DFT results

When CH2NN* → CH2* + N2* on Pt(111) is calculated with harmonic transition-state theory on r²SCAN+rVV10//rev-vdW-DF2 (remark: the same calculation in rev-vdW-DF2 missed its lab check on barriers), the base-10 logarithm of the forward reaction rate constant in s⁻¹ at 200 °C is 9.6, the base-10 logarithm of the forward reaction rate constant in s⁻¹ at 300 °C is 10.3, the base-10 logarithm of the forward reaction rate constant in s⁻¹ at 400 °C is 10.8 and the log10 of the site-normalized backward rate constant in s⁻¹ at unit coverages, 300 °C is 0.2.

When Te_S in stibnite Sb2S3 (Pnma, No. 62) (4c Wyckoff site, 3 Sb neighbors, mean distance 2.63 Å) is calculated with r²SCAN+rVV10 with HSE06 band edges (remark: a lower state may be missing; a charge may not be stable), the trap level E_t − E_v (2+/0) is 0.48 eV, the trap depth E_c − E_t (2+/0) is 1.35 eV, the trap level E_t − E_v (0/2-) is 1.53 eV and the trap depth E_c − E_t (0/2-) is 0.30 eV.

When the surface reaction Rh(acac)(CO)2(ads) → Rh(CO)2(ads) + acac(ads) on Rh(100) (acac: acetylacetonate) is calculated with optB88-vdW//rev-vdW-DF2 (remark: this method puts whole depositions too far uphill), the ΔE_rxn (species adsorbed separately) is 0.14 eV.

We ran r²SCAN on an O atom (bonded to 3 In and 1 Zn; 3.64 Å from the defect) at an O vacancy with one H 4.2 Å away (charge +1; as H on metal; the missing O was bonded to 3 In and 1 Zn; the metals nearest to the vacant site are In at 2.0 Å, In at 2.3 Å, In at 2.5 Å, Zn at 2.6 Å and Zn at 2.6 Å) in amorphous oxide of In and Zn in the atomic ratio 1:1 (remark: not checked against measurements; a learned potential made the glass; without the cell's charged background, about 0.2 eV higher per unit of positive charge; with the core hole its sign may differ) and found that its O 1s XPS binding energy shift (initial-state approximation) referenced to the mean of all O sites in the defect-free film is 0.04 eV and its O 1s binding energy shift in the initial-state approximation, relative to the same atom without the defect is 0.08 eV.

When a free-standing 0.68 nm thick (11-20) film of Ru (P63/mmc) (5 atomic layers, with 5 H atoms/nm² adsorbed in an ordered layer on the top face) is calculated with RPBE on rescaled r²SCAN geometries (remark: functionals differ widely on its moments), the DOS at E_F per conductor atom is 1.32 states/(eV atom).

When a lone Al adatom on an Mo-doped Al(111) surface (1/4 of top-layer sites substituted) is calculated with GGA-PBEsol (remark: the added element's arrangement is assumed), the minimum adatom–Mo distance in the ground-state adsorption geometry is 2.51 Å, the vertical distance above the outermost atom of the clean surface, at the minimum-energy site is 1.90 Å, the Bader charge at the preferred adsorption site is 0.38 e and the magnitude of the adatom's Hirshfeld magnetic moment (spin only) at the lowest-energy site is 0.00 μB.

We ran optB88-vdW//rev-vdW-DF2 on MoCl4* dissociation to MoCl3* + Cl* on NH/Mo(110) with 10.7 NH species/nm² (in-plane cell area 1.12 nm²) (remark: the same calculation in rev-vdW-DF2 missed its lab check on clean surfaces' barriers; an adsorbed state may be short-lived) and found that its activation energy (E_a) relative to the adsorbed reactant state is 0.02 eV.

We ran r²SCAN on r²SCAN+rVV10 geometries on γ-InSe (R3m) with Cd on 6.25% of the In sites (1.1×10²¹ cm⁻³) (bulk layered crystal, periodic array of neutral dopants, site beside 3 Se and 1 In (in its layer's lower half, along z), at the undoped r2SCAN+rVV10 lattice, site symmetry 3m, no spin-orbit coupling) (remark: the same calculation in HSE06 missed its lab check; another form is close in energy, and other methods may prefer it) and found that its Burstein–Moss shift of the undoped host at the same hole concentration in the rigid-band approximation is 0.889 eV, its optical effective mass m*_opt (undoped host, rigid bands, same hole concentration) is 0.668 m_e and its bare plasma frequency ω_p of the pristine host under rigid-band p-type doping to the same carrier density is 1.48 eV.

When an excess Pd atom in non-crystalline HfO2 (-1 charge state, Fermi level at the middle of the gap, averaged over supercells using the most stable site in each) is calculated with PBEsol on r²SCAN geometries (remark: not checked against measurements; a learned potential made the glass; an electronic state is unsure; the glass settled further in some cells), the formation energy in the Pd-rich limit (bulk Pd reference) is 2.97 eV and the solution energy with a gas-phase Pd atom as reference is -1.47 eV.

When a C atom (in C9H24HfN3; bonded to 3 H and C; one of 3 alike) of the adsorbed product of the step O-H* + Hf(NEtMe)4 → O-Hf(NEtMe)3* + HNEtMe on Al2O3(0001) (α phase, hydroxylated, terminal OH: 5.1 nm⁻², bridging OH: 5.1 nm⁻²) (coverage 0.73 × 10¹⁴ cm⁻²) is calculated with PBEsol ΔSCF on r²SCAN+rVV10 geometries (remark: its lab check passed, but had no case like this; the product may have lower forms), the C 1s core-level binding energy (CLBE, from the surface's pre-adsorption vacuum level, aligned to one measured peak) is 289.64 eV.

When La_Hf in orthorhombic HfO2 (Pca21, No. 29) (charge 0, spin 1/2, about C1 symmetry, nucleus: Hf with 7 O at 2.04 to 2.25 Å, 3.13 Å from the atom with the most spin) is calculated with PBEsol on HSE06 geometries (remark: a lower, rearranged state exists; the electron may be partly the host's own; the isotropic part lacks core polarization), the isotropic component of the ¹⁷⁷Hf hyperfine tensor is -6.33 MHz and the ¹⁷⁷Hf anisotropic hyperfine parameter b (A∥ = a + 2b) is -0.25 MHz.

We ran r²SCAN on r²SCAN+rVV10 geometries on a surface Ti atom (bonded to 5 O, and to Cl of the adsorbate; 0.8 Å below the adsorbate-free surface's top heavy atom; one of 2 alike) beside intact adsorbed SiHCl3 on clean anatase-TiO2(101) slab (coverage 0.86 × 10¹⁴ cm⁻²) (remark: at best metastable, as a reacted form is lower) and found that its atoms-in-molecules (AIM) charge on Ti in the ground state is 2.26 e and its Bader charge on core-ionised Ti, counting the hole's positive charge is 2.06 e.

When an In atom (bonded to 5 O at 2.04 to 2.43 Å; 3.5 Å from the defect's centre; 0.5 Å into the amorphous InGaZnO4 from the interface) at an O vacancy with added S (charge +6; 0.9 Å into the amorphous InGaZnO4 from the interface) in a stack of amorphous InGaZnO4 capped with amorphous Al2O3 is calculated with HSE06 ΔSCF (remark: atoms' shifts narrowly missed their lab check; one small model of the interface; includes a wider rearrangement of the stack; an unsure alignment; atoms move off their sites), the defect-induced shift in the In 3d binding energy of the same atom is 0.68 eV.

When an O atom (bonded to 1 In, 1 Ga and 1 Zn; to 1 In, 1 Ga and 2 Zn without the defect; 2.60 Å from the defect) at an O vacancy (charge 0; the missing O was bonded to 3 In; nearest metals In at 1.9 Å, In at 1.9 Å, In at 2.3 Å, Zn at 3.5 Å and Zn at 3.5 Å) in amorphous In-Ga-Zn oxide (In:Ga:Zn = 3:1:2) is calculated with r²SCAN (remark: not checked against measurements; a learned potential made the glass; with the core hole its sign may differ), the O 1s XPS binding energy shift (initial-state approximation) referenced to the mean of all O sites in the defect-free film is 0.74 eV and the O 1s binding energy shift in the initial-state approximation, relative to the same atom without the defect is 0.08 eV.

We ran r²SCAN on H_i migration in hexagonal NbB2 (P6/mmm, No. 191) (H adjacent to 2 B at the highest saddle for diffusion parallel to the (001) plane) (remark: the real crystal is probably full of vacancies, unlike this ideal one; rough, from a coarse k-mesh) and found that its defect relaxation volume is 3.2 Å^3.

We ran r²SCAN on an O atom (bonded to 2 Ga and 1 Zn; 3.40 Å from the defect) at interstitial H (charge -1; as a hydroxyl; nearest metals Ga at 2.5 Å, In at 2.6 Å, In at 2.7 Å, In at 3.0 Å and In at 3.2 Å) in amorphous indium gallium zinc oxide with an atomic ratio of In:Ga:Zn = 2:3:1 (remark: such values missed their lab check; a learned potential made the glass; it may ionize in a larger cell; metals trap two of the electrons, and in HSE06 such forms are almost never as stable as charge +1) and found that its C_Q (e²qQ/h) of ¹⁷O is -4.74 MHz and its EFG asymmetry parameter η is 0.70.

When As_O in zincite (ZnO) (μ_tot(q = +2) = 1 μB, μ_tot(q = +1) = 2 μB, q = +2 in a metastable atomic configuration) is calculated with HISS (remark: one charge is never the lowest (negative U); a lower electronic state was found; such values missed their lab check), the photoluminescence linewidth at 0 K for recombination of a conduction-band electron with the defect in charge state +2 is 0.39 eV.

When an O atom (bonded to 3 In; 3.93 Å from the defect) at an O vacancy (charge 0; the missing O was bonded to 3 In; nearest metals In at 1.5 Å, In at 2.3 Å, In at 2.8 Å, In at 3.8 Å and In at 3.9 Å) in amorphous indium gallium zinc oxide with an atomic ratio of In:Ga:Zn = 4:1:1 is calculated with LAK on r²SCAN geometries (remark: such values missed their lab check; a learned potential made the glass; includes a lasting rearrangement of the glass), the C_Q (e²qQ/h) of ¹⁷O is 5.08 MHz.

When V_P in 3C-GaP (defect charge of +3) is calculated with r²SCAN, the Ga Bader charge averaged over 4 atoms located 2.9 Å from the center of the defect is 0.74 e and the P Bader charge averaged over 12 atoms located 3.9 Å from the center of the defect is -0.78 e.

When an O atom (bonded to 2 In and 1 Ga; 2.44 Å from the defect) at interstitial H (charge -1; as a hydroxyl; nearest metals In at 2.5 Å, In at 2.5 Å, In at 2.6 Å, In at 2.8 Å and Ga at 3.0 Å) in amorphous oxide of In and Ga in the atomic ratio 1:1 is calculated with r²SCAN (remark: such values missed their lab check; a learned potential made the glass; metals trap two of the electrons, and in HSE06 such forms are almost never as stable as charge +1; includes a lasting rearrangement of the glass), the C_Q (e²qQ/h) of ¹⁷O is 4.28 MHz and the EFG asymmetry parameter η is 0.78.

We ran GGA-PBEsol on the band of the Si-O stretch of OH bonded to Si (mixed with the motion of the slab's own bonds; the higher in wavenumber of 2 such; one mode per cell) at the reacting site after the step Ge-O-H* + HfCl4 → Ge-O-HfCl3* + HCl (earlier: GeCl4 binds at O-H and loses Cl as HCl, then H2O replaces the grafted group's Cl with OH, releasing HCl (three times)) on Q³ α-cristobalite SiO2(101) surface (4.9 SiOH nm⁻²) (in-plane cell area of 1.6 nm²) (remark: such values missed their lab check in r2SCAN+rVV10; the product may have lower forms) and found that its wave number (harmonic) is 973 cm^-1.

We ran PBEsol ΔSCF on r²SCAN+rVV10 geometries on an O atom (in C7H12NOZr; bonded to H and Zr; accepting an H bond from O) of the adsorbed product of the step O-Zr(C5H5)(NMe2)2* + H2O → O-Zr(C5H5)(NMe2)(OH)* + HNMe2 (earlier: ZrCp(NMe2)3 binds at O-H and loses NMe2 as HNMe2) on OH-terminated amorphous Ta2O5 (4.7 OH nm⁻²) (coverage 0.79 × 10¹⁴ cm⁻²) (remark: not checked against measurements; one small patch, and a learned potential made the glass; the surface is metastable, as it has a lower form; the product may have lower forms) and found that its O 1s chemical shift referenced to the oxygen atom bonded to 2 H in the free H2O molecule is -3.37 eV.

We ran DD-PBE0 on HSE06 geometries on a nearest-neighbor Zr_Al–Ti_Al pair in 2H-AlN (charge -1, spin 1/2, about Cs symmetry, nucleus: Zr with 5 N at 2.09 to 2.59 Å, part of the defect and with the most spin) (remark: hardly checked against measurements for such a metal; the ground state is unsure; the orbital term is left out, and may be large; the isotropic part lacks core polarization) and found that its Zr-91 spin-dipolar hyperfine constant A_dip (A∥ = A_iso + 2A_dip) is 5.87 MHz.

When an O atom (bonded to 1 In and 2 Zn; 2.63 Å from the defect) at an O vacancy (charge 0; the missing O was bonded to 3 In and 1 Zn; nearest metals Zn at 1.5 Å, In at 2.1 Å, In at 2.1 Å, In at 2.6 Å and In at 3.5 Å) in amorphous indium gallium zinc oxide with an atomic ratio of In:Ga:Zn = 2:1:1 is calculated with r²SCAN (remark: not checked against measurements; a learned potential made the glass; it may ionize in a larger cell; with the core hole its sign may differ), the O 1s XPS binding energy shift (initial-state approximation) referenced to the mean of all O sites in the defect-free film is -0.15 eV and the O 1s binding energy shift in the initial-state approximation, relative to the same atom without the defect is 0.34 eV.

We ran rev-vdW-DF2 on a bilayer of H-MoSTe (Te-Mo-S from the bottom) on H-MoSTe (S-Mo-Te from the bottom) in AbA BaB stacking (anion positions in capital letters, lowest atomic plane first) (remark: not checked against measurements) and found that its interlayer shear frequency ω_S in the rigid-layer model is 21.2 cm^-1 and its rigid-layer compressional mode frequency is 30.0 cm^-1.

We ran HSE06 on r²SCAN geometries on a Zn atom (bonded to 4 O; to 5 O without the defect; 3.28 Å from the defect) at interstitial H (charge +1; as a hydroxyl; nearest metals Ga at 2.4 Å, Zn at 2.6 Å, Zn at 2.6 Å, Ga at 2.8 Å and Zn at 3.1 Å) in amorphous In-Ga-Zn oxide (In:Ga:Zn = 1:3:6) (remark: such values missed their lab check; a learned potential made the glass) and found that its ⁶⁷Zn quadrupole coupling constant (C_Q) is 36.6 MHz.

We ran harmonic transition-state theory on optB88-vdW//rev-vdW-DF2 on the elementary step CHNH* → CH* + NH* on NiAl(110) (Al/Ni termination) precovered with 5.3 Al(CH3) per nm² (in-plane cell area 0.94 nm²) (remark: the same calculation in rev-vdW-DF2 missed its lab check on clean surfaces' barriers) and found that its base-10 logarithm of the forward reaction rate constant in s⁻¹ at 200 °C is 0.5, its base-10 logarithm of the forward reaction rate constant in s⁻¹ at 300 °C is 2.7 and its base-10 logarithm of the forward reaction rate constant in s⁻¹ at 400 °C is 4.3.

We ran r²SCAN on interstitial O near the interface of amorphous HfO2 on amorphous In2O3 (1.0 Å into the amorphous In2O3 from interface 1, bonded to 1 Hf + 2 In at charge +2, bonded to 2 Hf + 2 In at charge -2) (remark: one site in one model; a metastable level in HSE06; the glass itself may hold the carrier; the defect moves or rebonds away from this site; not converged with the cell's size; its depth differs with its charge; the same calculation in HSE06 missed its lab check) and found that its thermodynamic transition level ε(0/-1) relative to the valence band maximum of amorphous In2O3 is 1.07 eV and its thermodynamic transition level ε(-1/-2) relative to the valence band maximum of amorphous In2O3 is 0.63 eV.

When adsorbed SiF3CH3 splitting into adsorbed CH3 and SiF3 on the C54-TiSi2(131) slab (Si/Ti-terminated, axes a < b < c) is calculated with optB88-vdW//rev-vdW-DF2 (remark: the same calculation in rev-vdW-DF2 missed its lab check; DFT didn't follow the whole path), the activation energy (E_a) relative to the adsorbed reactant state is 1.08 eV and the E_TS relative to the gas-phase reactant is 0.21 eV.

We ran rev-vdW-DF2//r²SCAN+rVV10 on aniline adsorbed on bare monoclinic ZrO2(001) (associative (non-dissociative) adsorption at 0.93 nm⁻²) (remark: the surface is metastable, as it has a lower form) and found that its adsorption energy, defined as E(adsorbate/surface) − E(surface) − E(free adsorbate) is -1.35 eV.

When the gas-phase ligand exchange TiHCpCl2 + SiH4 → TiH2CpCl + SiH3Cl is calculated with ωB97M-V//ωB97X-D3(BJ) (remark: not checked against measurements), the ΔH_rxn at 298 K is 99.2 kJ mol⁻¹, the Δ_rG(100 °C, 1 bar) is 91.3 kJ mol⁻¹, the Δ_rG(200 °C, 1 bar) is 89.0 kJ mol⁻¹, the Δ_rG(300 °C, 1 bar) is 86.6 kJ mol⁻¹ and the Δ_rG(400 °C, 1 bar) is 84.2 kJ mol⁻¹.

When the ligand transfer F* + AlCl(CH3)2 → CH3* + AlFCl(CH3), which hands CH3 to a top Hf atom (originally bonded to 6 F) on amorphous HfF4 (1.39 nm² cell) is calculated with r²SCAN+rVV10 (remark: one site of one small amorphous model), the carbon-hafnium distance in the transition-state geometry, for the bond that forms is 2.37 Å, the aluminum-fluorine distance in the transition-state geometry, for the bond that forms is 1.74 Å, the interatomic Al-C distance in the activated complex (bond cleaved by the reaction) is 2.27 Å, the interatomic F-Hf distance in the activated complex (bond cleaved by the reaction) is 2.24 Å and the ν_imag of the transition state (lower bound) is 63 cm^-1.